Relaxed structures from a DFT study of As on Ga's site near the interface of pseudomorphic In0.5Ga0.5As on InP(001)

They can include metastable forms and reference structures, such as a clean host or a free molecule. Learned potentials proposed many of the starting structures, and made any amorphous part.

A periodic cell (As57Ga23In72P40, charge -2), relaxed in HSE06:
192
Lattice="11.8138 0 0 0 11.8138 0 0 0 35.5036" pbc="T T T"
As 4.372 1.562 0.741
As 10.281 1.563 0.743
As 1.528 4.34 0.743
As 7.435 4.343 0.741
As 4.375 7.47 0.744
As 10.281 7.467 0.74
As 1.529 10.248 0.742
As 7.435 10.247 0.743
Ga 2.949 2.95 2.219
Ga 8.856 2.954 2.218
In 5.905 5.905 2.191
In 11.808 5.903 2.19
Ga 2.95 8.86 2.22
Ga 8.858 8.854 2.217
In 5.9 11.81 2.187
In 11.812 11.811 2.189
As 1.593 1.459 3.668
As 7.494 1.465 3.656
As 4.305 4.441 3.661
As 10.21 4.443 3.668
As 1.592 7.368 3.66
As 7.502 7.366 3.667
As 10.213 10.345 3.658
As 4.304 10.35 3.668
In 11.806 2.949 5.131
In 5.898 2.951 5.129
Ga 2.948 5.905 5.14
In 5.902 8.856 5.131
In 11.811 8.858 5.128
Ga 8.852 11.811 5.127
Ga 8.855 5.904 5.155
Ga 2.949 11.812 5.155
As 4.315 1.476 6.605
As 10.215 1.458 6.581
As 1.581 4.434 6.59
As 7.481 4.427 6.599
As 4.314 7.373 6.592
As 10.226 7.383 6.6
As 1.581 10.333 6.601
As 7.484 10.352 6.584
Ga 8.849 2.93 8.053
Ga 2.942 2.96 8.069
In 0 5.904 8.086
In 5.892 5.899 8.089
Ga 2.953 8.852 8.067
Ga 8.853 8.88 8.051
In 5.903 11.813 8.093
In 11.8 11.81 8.081
As 1.565 1.494 9.518
As 7.484 1.488 9.548
As 4.308 4.413 9.547
As 10.221 4.389 9.499
As 1.591 7.389 9.538
As 7.479 7.423 9.498
As 4.307 10.324 9.53
As 10.22 10.324 9.54
Ga 8.85 5.904 10.904
Ga 2.933 0.011 10.979
Ga 8.855 0 11.009
In 11.803 2.951 11.035
Ga 2.949 5.905 11.018
In 11.809 8.85 11.038
In 5.903 8.87 11.034
In 5.873 2.929 11.065
As 7.469 4.517 12.397
As 10.232 7.277 12.404
As 4.29 1.409 12.485
As 10.209 1.475 12.49
As 1.581 4.44 12.487
As 4.314 7.377 12.487
As 7.509 10.341 12.481
As 1.577 10.366 12.464
Ga 2.943 2.926 13.933
Ga 8.847 3.078 13.855
Ga 8.893 8.772 13.85
Ga 2.944 8.883 13.934
In -0.001 0.008 13.997
In 0.002 5.902 14.001
In 5.902 5.907 13.997
In 5.954 11.798 14.025
As 7.39 1.744 15.247
As 10.283 10.145 15.296
As 4.279 4.412 15.421
As 10.237 4.391 15.441
As 1.589 7.429 15.428
As 7.506 7.416 15.417
As 4.311 10.312 15.434
As 1.557 1.528 15.462
As 8.338 11.358 16.299
Ga 8.857 5.904 16.848
Ga 2.94 0.002 16.855
In 5.905 3.021 16.941
Ga 2.916 5.895 16.854
In 5.931 8.877 16.949
In 0.024 8.872 16.968
In 11.68 2.837 17.057
As 10.054 1.186 18.276
As 4.393 1.381 18.343
As 1.503 4.483 18.332
As 4.345 7.271 18.338
As 7.491 4.528 18.393
As 10.277 7.287 18.367
As 1.526 10.484 18.395
As 7.433 10.329 18.492
In 11.755 0.144 19.929
In 8.991 2.915 19.892
In 2.959 2.953 19.895
In 5.917 5.92 19.942
In 2.961 8.874 19.894
In 5.926 0.01 19.979
In 0.015 5.894 19.953
In 8.899 8.826 19.998
P 1.502 1.507 21.439
P 7.401 1.527 21.416
P 4.448 4.411 21.406
P 1.481 7.412 21.41
P 4.432 10.323 21.428
P 10.391 10.337 21.43
P 10.355 4.437 21.452
P 7.38 7.373 21.462
In 8.866 0.001 22.847
In 2.963 0.002 22.881
In 0.021 2.966 22.9
In 5.919 2.955 22.894
In 2.964 5.91 22.851
In 8.868 5.899 22.905
In 0.019 8.869 22.905
In 5.911 8.867 22.9
P 4.439 1.477 24.376
P 10.342 1.473 24.359
P 1.498 4.449 24.373
P 7.39 4.426 24.39
P 4.43 7.378 24.367
P 10.347 7.389 24.382
P 1.494 10.345 24.385
P 7.397 10.35 24.366
In 0.002 0.005 25.828
In 5.92 0.004 25.83
In 8.872 2.943 25.833
In 2.965 2.959 25.83
In 0.011 5.913 25.833
In 5.91 5.909 25.832
In 2.964 8.859 25.835
In 8.868 8.871 25.83
P 1.481 1.48 27.31
P 7.392 1.474 27.321
P 4.437 4.434 27.319
P 10.346 4.431 27.311
P 1.484 7.386 27.32
P 7.389 7.388 27.31
P 4.442 10.339 27.313
P 10.343 10.344 27.318
In 2.958 0.001 28.772
In 8.867 0 28.784
In 0.006 2.954 28.775
In 5.913 2.954 28.776
In 2.959 5.908 28.782
In 8.865 5.907 28.772
In 0.004 8.863 28.776
In 5.914 8.862 28.776
P 4.429 1.484 30.253
P 10.338 1.486 30.257
P 1.485 4.423 30.256
P 7.394 4.425 30.253
P 4.431 7.393 30.256
P 10.335 7.391 30.252
P 1.486 10.332 30.253
P 7.392 10.329 30.258
In 0.003 0 31.703
In 5.908 0 31.703
In 2.956 2.952 31.74
In 8.863 2.954 31.739
In 0.001 5.907 31.702
In 5.91 5.906 31.703
In 2.956 8.86 31.739
In 8.863 8.858 31.741
P 1.472 1.455 33.196
P 7.379 1.455 33.196
P 4.437 4.451 33.196
P 10.344 4.451 33.196
P 1.472 7.362 33.195
P 7.379 7.361 33.196
P 4.436 10.358 33.196
P 10.344 10.358 33.196
In -0.001 2.951 34.646
In 5.905 2.951 34.647
In 0 8.858 34.647
In 5.906 8.858 34.646
In 2.953 5.905 34.695
In 8.86 5.904 34.692
In 2.952 11.812 34.693
In 8.86 11.812 34.695

A periodic cell (As113Ga47In144P80, charge +2), relaxed in HSE06:
384
Lattice="11.8138 11.8138 0 -11.8138 11.8138 0 0 0 35.5036" pbc="T T T"
As -1.536 1.569 0.746
As 1.535 4.338 0.745
As -7.443 7.476 0.747
As -1.535 7.475 0.745
As 4.371 7.477 0.745
As -4.372 10.245 0.745
As 1.536 10.245 0.745
As 7.442 10.246 0.746
As -7.444 13.384 0.745
As -1.536 13.384 0.745
As 4.372 13.383 0.747
As -4.373 16.153 0.745
As 1.535 16.153 0.747
As 7.442 16.151 0.747
As -1.536 19.291 0.747
As 1.534 22.06 0.747
In -0.002 0.001 2.178
Ga -2.953 2.953 2.229
Ga 2.952 2.954 2.227
In -5.907 5.906 2.176
In 0 5.907 2.175
In 5.906 5.908 2.175
Ga -8.862 8.861 2.228
Ga -2.954 8.86 2.225
Ga 2.953 8.86 2.227
Ga 8.859 8.862 2.229
In -5.908 11.814 2.174
In 0 11.814 2.174
In 5.908 11.814 2.178
Ga -2.954 14.769 2.225
Ga 2.954 14.768 2.228
In 0 17.722 2.176
As -1.596 4.454 3.672
As 4.308 4.456 3.671
As -4.309 7.359 3.67
As 1.598 7.359 3.671
As -7.505 10.363 3.671
As -1.597 10.361 3.669
As 4.31 10.361 3.672
As 10.214 10.364 3.675
As -10.217 13.268 3.672
As -4.311 13.267 3.669
As 1.597 13.266 3.671
As 7.505 13.265 3.675
As -1.599 16.27 3.67
As 4.31 16.268 3.673
As -4.312 19.174 3.672
As 1.596 19.174 3.673
In 0 2.954 5.114
In -5.908 8.86 5.108
In 0 8.861 5.109
In 5.906 8.861 5.114
In -5.908 14.768 5.109
In 0.001 14.769 5.108
In 5.908 14.767 5.113
In -0.002 20.675 5.113
Ga -2.953 5.907 5.154
Ga 2.953 5.907 5.158
Ga -8.861 11.815 5.155
Ga -2.954 11.814 5.151
Ga 2.954 11.814 5.155
Ga 8.86 11.814 5.164
Ga -2.955 17.722 5.155
Ga 2.953 17.721 5.156
As -4.32 4.421 6.607
As 1.585 4.421 6.611
As -1.583 7.392 6.606
As 4.321 7.394 6.611
As -10.231 10.331 6.607
As -4.323 10.328 6.603
As 1.585 10.326 6.606
As 7.488 10.325 6.614
As -7.492 13.302 6.606
As -1.585 13.301 6.603
As 4.323 13.298 6.607
As 10.232 13.303 6.614
As -4.325 16.236 6.606
As 1.583 16.234 6.606
As -1.588 19.207 6.607
As 4.323 19.208 6.606
In 0.003 0.001 8.074
Ga -2.953 2.957 8.077
Ga 2.954 2.953 8.075
In -5.907 5.905 8.065
In -0.001 5.907 8.07
In 5.907 5.907 8.07
Ga -2.956 8.859 8.063
Ga 2.952 8.862 8.075
Ga 8.859 8.857 8.077
In -5.909 11.812 8.06
In 0.002 11.817 8.06
In 5.903 11.814 8.074
Ga -2.952 14.769 8.063
Ga 2.956 14.768 8.067
In -0.001 17.723 8.065
Ga 2.95 20.674 8.067
As 4.315 4.434 9.549
As -4.313 7.382 9.541
As 1.591 7.381 9.549
As -7.501 10.342 9.54
As -1.59 10.338 9.536
As 10.22 10.34 9.543
As -4.318 13.291 9.536
As 1.593 13.286 9.54
As 7.5 13.288 9.543
As -1.595 16.246 9.541
As 4.316 16.245 9.54
As 1.59 19.197 9.541
As -1.59 4.439 9.553
As 4.309 10.338 9.553
As -10.217 13.291 9.553
As -4.318 19.189 9.553
In -0.001 2.953 11.01
Ga -2.959 5.912 11.015
Ga 2.953 5.907 11.014
In -5.921 8.848 10.988
In -0.003 8.862 11
In 5.907 8.861 11.01
Ga -8.859 11.808 11.014
Ga -2.954 11.814 10.983
Ga 2.951 11.82 11.014
Ga 8.86 11.814 11.008
In -5.905 14.766 11
In 0.013 14.781 10.988
In 5.909 14.767 10.999
Ga -2.948 17.716 11.015
Ga 2.953 17.721 10.997
In -0.003 20.675 10.999
As -4.321 4.434 12.481
As 1.585 4.437 12.487
As -1.578 7.393 12.499
As 4.321 7.378 12.487
As -10.236 10.344 12.481
As -4.329 10.346 12.46
As 1.576 10.334 12.492
As 7.491 10.345 12.48
As -7.484 13.294 12.492
As -1.578 13.283 12.461
As 4.329 13.284 12.481
As 10.229 13.284 12.48
As -4.329 16.236 12.499
As 1.588 16.254 12.477
As -1.587 19.195 12.48
As 4.318 19.189 12.477
Ga 2.945 2.952 13.937
Ga -3.022 8.839 13.906
Ga 2.961 8.863 13.937
Ga 8.862 8.868 13.927
In -5.942 11.756 13.947
In 0.034 11.873 13.947
Ga -2.887 14.789 13.906
Ga 2.973 14.782 13.913
Ga 8.858 14.76 13.927
Ga 2.933 20.661 13.913
In -0.004 5.897 13.975
In 5.91 5.918 13.975
In 5.914 11.816 13.967
In 11.806 11.813 13.967
In 0.011 17.737 13.951
In 5.895 17.706 13.951
As -1.597 4.399 15.419
As 4.314 4.407 15.416
As -4.313 7.383 15.418
As 1.593 7.408 15.416
As -7.539 10.311 15.419
As -1.583 10.32 15.427
As 4.319 10.314 15.42
As 10.213 10.317 15.42
As -10.226 13.315 15.42
As -4.325 13.308 15.427
As 1.632 13.318 15.419
As 7.506 13.312 15.42
As -1.594 16.245 15.418
As 4.314 16.22 15.424
As -4.31 19.229 15.419
As 1.592 19.222 15.424
In -0.007 2.948 16.921
Ga -2.954 5.881 16.864
Ga 2.953 5.907 16.88
In -5.941 8.829 16.85
In 5.913 8.867 16.921
Ga -8.893 11.813 16.866
As -2.953 11.814 16.873
Ga 2.985 11.816 16.866
Ga 8.86 11.814 16.866
In 0.034 14.799 16.85
In 5.914 14.763 16.911
Ga -2.953 17.748 16.864
Ga 2.953 17.721 16.854
In -0.008 20.679 16.911
In 0.036 8.834 16.977
In -5.944 14.795 16.977
As 1.531 4.519 18.349
As -1.532 7.269 18.349
As 4.375 7.296 18.349
As -4.375 10.426 18.342
As -1.533 13.203 18.342
As -4.376 16.36 18.349
As -4.372 4.516 18.353
As -10.291 10.428 18.354
As 1.565 10.43 18.354
As 7.445 10.432 18.352
As -7.473 13.199 18.354
As 4.383 13.2 18.354
As 10.275 13.197 18.352
As 1.533 16.333 18.357
As -1.536 19.113 18.353
As 4.373 19.109 18.357
In 2.935 2.965 19.931
In -2.894 8.83 19.937
In 2.971 8.85 19.931
In 8.858 8.867 19.915
In -3.014 14.799 19.937
In 2.962 14.764 19.908
In 8.862 14.762 19.915
In 2.944 20.678 19.908
In 0.011 5.893 19.974
In 5.895 5.922 19.974
In 0.027 11.752 19.981
In 5.915 11.812 19.963
In 11.805 11.816 19.963
In -5.935 11.876 19.981
In -0.003 17.73 19.955
In 5.909 17.713 19.955
P 1.465 1.496 21.411
P -1.473 4.407 21.409
P -4.442 7.418 21.393
P 1.472 7.404 21.412
P 7.379 7.408 21.409
P -7.363 10.312 21.391
P -1.472 10.315 21.429
P 4.441 10.319 21.411
P -4.436 13.314 21.429
P 1.456 13.317 21.391
P 7.378 13.313 21.41
P -7.379 16.224 21.411
P -1.465 16.211 21.393
P 4.435 16.224 21.404
P 1.471 19.219 21.404
P -1.472 22.129 21.41
In -0.003 2.953 22.914
In -2.952 5.91 22.866
In 2.953 5.907 22.881
In 0.012 8.848 22.927
In -5.905 8.864 22.913
In 5.909 8.862 22.914
In -8.857 11.815 22.865
In -2.954 11.814 22.899
In 2.949 11.813 22.865
In 8.86 11.814 22.872
In -5.919 14.78 22.927
In -0.003 14.765 22.912
In 5.907 14.768 22.905
In -2.956 17.719 22.866
In 2.953 17.721 22.868
In -0.001 20.675 22.905
P -4.427 4.444 24.349
P -10.326 10.343 24.348
P 4.418 13.286 24.348
P -1.48 19.185 24.349
P 1.48 4.437 24.358
P -1.486 7.375 24.359
P 4.426 7.378 24.358
P -4.428 10.343 24.364
P 1.483 10.349 24.359
P 7.389 10.346 24.357
P -7.391 13.28 24.359
P -1.48 13.286 24.364
P 10.33 13.283 24.357
P -4.422 16.253 24.359
P 1.481 16.251 24.351
P 4.425 19.192 24.351
In -2.955 2.957 25.831
In 2.951 2.954 25.838
In -5.907 5.909 25.834
In -0.001 5.905 25.839
In 5.907 5.91 25.839
In -8.86 8.861 25.833
In -2.953 8.859 25.844
In 2.955 8.861 25.838
In -11.81 11.813 25.831
In -5.91 11.816 25.844
In 0.002 11.813 25.844
In 5.903 11.815 25.83
In -2.955 14.77 25.844
In 2.952 14.768 25.833
In -0.001 17.72 25.834
In -2.953 20.672 25.831
P 1.475 1.475 27.302
P -1.478 4.43 27.302
P 4.432 4.43 27.301
P -4.434 7.383 27.304
P 1.474 7.385 27.301
P 7.384 7.385 27.302
P -7.384 10.336 27.304
P -1.476 10.338 27.306
P 4.431 10.34 27.302
P -4.432 13.291 27.306
P 1.476 13.293 27.304
P 7.379 13.293 27.295
P -1.474 16.246 27.304
P 4.43 16.245 27.298
P 1.476 19.197 27.298
P -1.473 22.149 27.295
In -0.002 2.953 28.778
In -2.954 5.907 28.781
In 2.953 5.907 28.779
In -5.908 8.86 28.782
In 0.001 8.86 28.782
In 5.907 8.862 28.778
In -8.862 11.814 28.781
In -2.954 11.814 28.784
In 2.954 11.815 28.781
In 8.86 11.814 28.771
In -5.908 14.769 28.782
In 0 14.768 28.782
In 5.906 14.768 28.776
In -2.953 17.722 28.781
In 2.953 17.721 28.778
In 0 20.674 28.776
P -1.484 1.483 30.244
P 1.481 4.423 30.245
P -7.39 7.39 30.248
P -1.483 7.391 30.248
P 4.425 7.392 30.245
P -4.426 10.33 30.25
P 1.482 10.331 30.248
P 7.39 10.332 30.244
P -7.39 13.298 30.248
P -1.482 13.299 30.25
P 4.425 13.3 30.247
P -4.425 16.238 30.248
P 1.483 16.238 30.248
P 7.387 16.237 30.247
P -1.481 19.206 30.247
P 1.481 22.143 30.247
In -0.002 0 31.702
In -2.954 2.953 31.739
In 2.952 2.954 31.74
In -5.908 5.907 31.704
In 0 5.906 31.703
In 5.906 5.909 31.703
In -8.862 8.861 31.741
In -2.954 8.86 31.742
In 2.954 8.861 31.74
In 8.86 8.862 31.739
In -5.908 11.814 31.705
In 0 11.814 31.705
In 5.908 11.815 31.702
In -2.954 14.769 31.742
In 2.954 14.768 31.741
In 0 17.722 31.704
P -1.472 4.451 33.194
P 4.435 4.452 33.194
P -4.437 7.362 33.196
P 1.471 7.362 33.194
P -7.379 10.359 33.196
P -1.471 10.359 33.195
P 4.437 10.36 33.193
P 10.342 10.359 33.194
P -10.345 13.269 33.193
P -4.437 13.27 33.195
P 1.471 13.27 33.196
P 7.378 13.269 33.194
P -1.471 16.267 33.196
P 4.436 16.266 33.196
P -4.436 19.178 33.194
P 1.47 19.177 33.196
In -0.001 2.953 34.645
In -5.908 8.86 34.646
In 0 8.86 34.645
In 5.907 8.862 34.645
In -5.908 14.769 34.645
In 0 14.769 34.646
In 5.907 14.767 34.646
In -0.001 20.675 34.646
In -2.954 5.906 34.692
In 2.953 5.907 34.692
In -8.862 11.814 34.693
In -2.954 11.814 34.693
In 2.955 11.814 34.692
In 8.86 11.814 34.693
In -2.954 17.723 34.692
In 2.953 17.721 34.693

A periodic cell (As113Ga47In144P80, charge +1, net moment 1 μB), relaxed in HSE06:
384
Lattice="11.8138 11.8138 0 -11.8138 11.8138 0 0 0 35.5036" pbc="T T T"
As -1.536 1.569 0.746
As 1.535 4.339 0.746
As -7.442 7.476 0.745
As -1.536 7.476 0.746
As 4.371 7.476 0.746
As -4.372 10.245 0.745
As 1.535 10.245 0.746
As 7.442 10.246 0.746
As -7.443 13.383 0.746
As -1.536 13.383 0.745
As 4.371 13.383 0.745
As -4.372 16.153 0.746
As 1.535 16.153 0.745
As 7.442 16.152 0.745
As -1.536 19.29 0.745
As 1.535 22.06 0.745
In 0 0.001 2.177
Ga -2.954 2.954 2.228
Ga 2.953 2.954 2.228
In -5.907 5.907 2.176
In -0.001 5.907 2.177
In 5.907 5.907 2.177
Ga -8.861 8.861 2.227
Ga -2.954 8.861 2.227
Ga 2.953 8.861 2.228
Ga 8.86 8.861 2.228
In -5.907 11.814 2.176
In 0 11.814 2.176
In 5.906 11.814 2.177
Ga -2.954 14.768 2.227
Ga 2.953 14.767 2.227
In -0.001 17.721 2.176
As -1.597 4.454 3.671
As 4.309 4.455 3.671
As -4.31 7.36 3.671
As 1.597 7.36 3.671
As -7.505 10.362 3.671
As -1.598 10.361 3.671
As 4.309 10.361 3.671
As 10.216 10.361 3.671
As -10.217 13.267 3.671
As -4.31 13.267 3.671
As 1.597 13.267 3.67
As 7.504 13.267 3.671
As -1.598 16.269 3.671
As 4.309 16.268 3.67
As -4.31 19.174 3.671
As 1.597 19.174 3.67
In 0 2.954 5.114
In -5.908 8.861 5.112
In 0 8.861 5.114
In 5.906 8.861 5.114
In -5.907 14.768 5.114
In 0 14.768 5.112
In 5.906 14.767 5.113
In 0 20.675 5.113
Ga -2.954 5.907 5.157
Ga 2.953 5.907 5.158
Ga -8.861 11.814 5.157
Ga -2.954 11.814 5.156
Ga 2.953 11.814 5.157
Ga 8.86 11.814 5.156
Ga -2.954 17.722 5.157
Ga 2.953 17.721 5.155
As -4.323 4.421 6.606
As 1.584 4.422 6.607
As -1.584 7.392 6.607
As 4.322 7.393 6.607
As -10.23 10.329 6.606
As -4.323 10.329 6.606
As 1.584 10.328 6.607
As 7.49 10.33 6.606
As -7.492 13.3 6.607
As -1.585 13.3 6.606
As 4.322 13.299 6.606
As 10.23 13.298 6.606
As -4.324 16.237 6.607
As 1.584 16.236 6.605
As -1.585 19.207 6.606
As 4.322 19.206 6.605
In -0.001 0 8.071
Ga 2.953 2.954 8.074
In -5.908 5.906 8.069
In -0.001 5.906 8.072
In 5.907 5.908 8.072
Ga -8.861 8.86 8.071
Ga -2.955 8.859 8.07
Ga 2.953 8.861 8.074
Ga 8.861 8.864 8.071
In -5.908 11.813 8.069
In 0.001 11.815 8.069
In 5.907 11.814 8.071
Ga -2.952 14.77 8.07
Ga 2.954 14.769 8.07
Ga 8.859 14.765 8.072
In 0 17.723 8.068
As -1.59 4.427 9.541
As 4.314 4.433 9.545
As -4.315 7.38 9.542
As 1.592 7.381 9.545
As -7.5 10.339 9.541
As -1.591 10.337 9.541
As 4.315 10.338 9.544
As 10.221 10.34 9.543
As -10.223 13.291 9.544
As -4.316 13.291 9.541
As 1.593 13.29 9.541
As 7.499 13.289 9.543
As -1.593 16.248 9.541
As 4.315 16.245 9.541
As -4.317 19.202 9.541
As 1.591 19.198 9.541
In -0.001 2.951 11.011
Ga -2.956 5.898 11.003
Ga 2.953 5.907 11.013
In -5.913 8.854 11
In 0 8.86 11.005
In 5.907 8.863 11.011
Ga -8.864 11.812 11.007
Ga -2.954 11.814 10.998
Ga 2.956 11.816 11.007
Ga 8.86 11.814 11.01
In -5.907 14.769 11.005
In 0.006 14.775 11
In 5.907 14.766 11.006
Ga -2.952 17.73 11.003
Ga 2.953 17.721 11.004
In -0.001 20.676 11.006
As -4.322 4.433 12.48
As 1.584 4.436 12.484
As -1.579 7.367 12.475
As 4.322 7.378 12.483
As -10.232 10.345 12.481
As -4.323 10.342 12.472
As 1.587 10.339 12.478
As 7.491 10.346 12.482
As -7.494 13.289 12.479
As -1.584 13.286 12.472
As 4.324 13.283 12.481
As 10.229 13.283 12.482
As -4.329 16.262 12.475
As 1.585 16.253 12.479
As -1.585 19.195 12.48
As 4.321 19.189 12.479
Ga 2.949 2.952 13.933
Ga -2.983 8.828 13.9
Ga 2.957 8.863 13.933
Ga 8.861 8.865 13.929
In -5.932 11.785 13.948
In 0.025 11.844 13.948
Ga -2.924 14.801 13.9
Ga 2.961 14.774 13.921
Ga 8.859 14.764 13.929
Ga 2.945 20.668 13.921
In -0.001 5.9 13.974
In 5.907 5.915 13.974
In 5.909 11.815 13.971
In 11.811 11.813 13.971
In 0.006 17.731 13.961
In 5.9 17.711 13.961
As -1.597 4.402 15.421
As 4.306 4.413 15.417
As -4.31 7.393 15.418
As 1.6 7.402 15.416
As -7.519 10.314 15.42
As -1.547 10.26 15.375
As 4.313 10.315 15.421
As 10.215 10.316 15.421
As -10.22 13.314 15.421
As 1.612 13.315 15.42
As 7.505 13.313 15.421
As -4.361 13.368 15.375
As -1.598 16.236 15.418
As 4.31 16.22 15.421
As -4.311 19.226 15.421
As 1.596 19.223 15.421
In -0.002 2.951 16.919
Ga -2.954 5.893 16.866
Ga 2.953 5.907 16.871
In -5.927 8.838 16.881
In 5.908 8.863 16.919
Ga -8.875 11.813 16.867
As -2.954 11.814 16.866
Ga 2.967 11.815 16.867
Ga 8.86 11.814 16.865
In 0.019 14.79 16.881
In 5.91 14.765 16.911
Ga -2.954 17.736 16.866
Ga 2.953 17.721 16.859
In -0.004 20.677 16.911
In 0.029 8.833 16.95
In -5.937 14.796 16.95
As -4.372 4.517 18.351
As 1.535 4.52 18.351
As -1.534 7.277 18.353
As 4.371 7.294 18.351
As -10.285 10.429 18.352
As -4.399 10.392 18.391
As 1.548 10.43 18.353
As 7.443 10.431 18.351
As -7.455 13.199 18.353
As -1.508 13.236 18.392
As 4.377 13.199 18.352
As 10.277 13.198 18.351
As 1.535 16.337 18.354
As -4.374 16.351 18.353
As -1.536 19.111 18.351
As 4.371 19.106 18.354
In -2.952 2.95 19.912
In 2.944 2.959 19.922
In -2.919 8.827 19.943
In 2.962 8.856 19.922
In 8.858 8.865 19.912
In -2.99 14.801 19.943
In 2.958 14.766 19.908
In 2.948 20.677 19.908
In 0.006 5.896 19.968
In 5.899 5.918 19.968
In -5.932 11.847 19.985
In 0.024 11.781 19.985
In 5.911 11.812 19.959
In 11.809 11.816 19.959
In -0.002 17.727 19.954
In 5.908 17.715 19.954
P 1.467 1.497 21.411
P -1.472 4.405 21.411
P -4.442 7.399 21.412
P 1.471 7.404 21.411
P 7.378 7.409 21.41
P -7.38 10.312 21.408
P -1.471 10.315 21.425
P 4.439 10.318 21.41
P -4.437 13.313 21.425
P 1.472 13.317 21.408
P 7.378 13.312 21.408
P -7.379 16.224 21.411
P -1.466 16.229 21.412
P 4.435 16.223 21.406
P 1.471 19.219 21.406
P -1.472 22.13 21.408
In -0.001 2.952 22.91
In -2.952 5.901 22.874
In 2.953 5.907 22.876
In -5.908 8.86 22.909
In 0.008 8.853 22.919
In 5.907 8.863 22.91
In -8.865 11.815 22.872
In -2.954 11.814 22.887
In 2.957 11.814 22.872
In 8.86 11.814 22.868
In -5.916 14.776 22.919
In 0 14.768 22.909
In 5.907 14.766 22.903
In -2.956 17.728 22.874
In 2.953 17.721 22.866
In -0.002 20.676 22.903
P -4.427 4.435 24.357
P 1.481 4.437 24.359
P -1.484 7.374 24.36
P 4.425 7.378 24.359
P -10.333 10.343 24.356
P -4.428 10.342 24.361
P 1.484 10.346 24.36
P 7.389 10.346 24.358
P -7.392 13.283 24.36
P -1.48 13.286 24.361
P 4.425 13.285 24.357
P 10.33 13.282 24.358
P -4.424 16.255 24.36
P 1.482 16.253 24.355
P -1.481 19.194 24.358
P 4.423 19.19 24.355
In -0.001 0 25.834
In -2.954 2.952 25.834
In 2.951 2.954 25.837
In -5.908 5.907 25.833
In 0 5.905 25.838
In 5.906 5.91 25.838
In -8.862 8.86 25.832
In -2.953 8.859 25.837
In 2.955 8.86 25.837
In 8.86 8.863 25.834
In -5.91 11.815 25.837
In 0.002 11.814 25.837
In 5.907 11.815 25.834
In -2.955 14.77 25.837
In 2.954 14.768 25.832
In 0 17.722 25.833
P 1.474 1.476 27.304
P -1.477 4.429 27.304
P 4.431 4.431 27.304
P -4.433 7.383 27.303
P 1.475 7.384 27.304
P 7.383 7.386 27.304
P -7.384 10.336 27.303
P -1.476 10.337 27.303
P 4.432 10.338 27.304
P 10.338 10.338 27.303
P -4.432 13.291 27.303
P 1.476 13.292 27.303
P 7.381 13.291 27.303
P -1.475 16.246 27.303
P 4.431 16.245 27.302
P 1.475 19.198 27.302
In -0.001 2.953 28.779
In -2.954 5.907 28.779
In 2.953 5.907 28.78
In -5.908 8.86 28.777
In 0 8.861 28.779
In 5.907 8.861 28.779
In -8.861 11.814 28.779
In -2.954 11.814 28.779
In 2.953 11.814 28.779
In 8.86 11.814 28.779
In -5.908 14.768 28.779
In 0 14.768 28.778
In 5.906 14.768 28.777
In -2.954 17.722 28.779
In 2.953 17.721 28.778
In 0 20.674 28.777
P -1.483 1.484 30.249
P 1.481 4.423 30.249
P -7.39 7.391 30.247
P -1.483 7.391 30.248
P 4.425 7.391 30.249
P -4.426 10.33 30.247
P 1.482 10.331 30.248
P 7.389 10.331 30.249
P -7.389 13.298 30.248
P -1.482 13.298 30.247
P 4.425 13.298 30.248
P -4.425 16.237 30.248
P 1.482 16.237 30.248
P 7.388 16.237 30.248
P -1.482 19.205 30.248
P 1.481 22.144 30.248
In -0.001 0 31.703
In -2.954 2.954 31.74
In 2.953 2.954 31.741
In -5.908 5.907 31.703
In -0.001 5.907 31.703
In 5.906 5.907 31.703
In -8.861 8.861 31.74
In -2.954 8.861 31.74
In 2.953 8.861 31.741
In 8.86 8.861 31.741
In -5.907 11.814 31.703
In -0.001 11.814 31.703
In 5.906 11.814 31.703
In -2.954 14.768 31.74
In 2.953 14.768 31.74
In 0 17.721 31.703
P -1.471 4.452 33.195
P 4.435 4.452 33.195
P -4.437 7.363 33.195
P 1.47 7.362 33.195
P -7.378 10.359 33.195
P -1.471 10.359 33.195
P 4.436 10.359 33.195
P 10.342 10.359 33.195
P -10.344 13.27 33.195
P -4.437 13.27 33.195
P 1.47 13.27 33.195
P 7.377 13.27 33.195
P -1.471 16.266 33.195
P 4.436 16.266 33.195
P -4.437 19.177 33.195
P 1.47 19.177 33.195
In -0.001 2.954 34.646
In -5.908 8.861 34.645
In 0 8.861 34.646
In 5.907 8.861 34.646
In -5.907 14.768 34.646
In 0 14.768 34.645
In 5.907 14.768 34.646
In -0.001 20.675 34.646
In -2.954 5.907 34.693
In 2.953 5.907 34.693
In -8.861 11.814 34.693
In -2.954 11.814 34.693
In 2.953 11.814 34.693
In 8.86 11.814 34.693
In -2.954 17.721 34.693
In 2.953 17.721 34.692
